DFT results

amorphous InGaZnO4 of low density (5.24 g/cm³), In atom (bonded to 6 O at 2.06 to 2.24 Å), defect-free, quenched sample 6 / HSE06 on r2SCAN geometries (remark: such values missed their lab check, which had only other elements; a learned potential made the glass) / quadrupole coupling C_Q of ¹¹⁵In: -79 MHz